monoclinic MgYAg6 in C2/m, Ag-site Pb (next to 8 Ag, 3 Mg and 1 Y), with 16.7% lead by optB88-vdW → density of electronic states g(E) within roughly 0.4 eV on either side of the Fermi level 0.361 states/eV per atom